Computed values

interstitial C near the nitrided SiO<sub>2</sub>/4H-SiC(11-20) interface (depth 0.9 Å in amorphous SiO<sub>2</sub> measured from interface 2, 1 N bonds in the +2 charge state, 1 H + 1 O + 2 Si bonds in the -2 charge state) was studied in TASK (remark: one site in one model; includes a wider rearrangement of the stack; the defect moves or rebonds away from this site; the same calculation in HSE06 missed its lab check), where its effective correlation energy U (charge -1) equals 0.85 eV.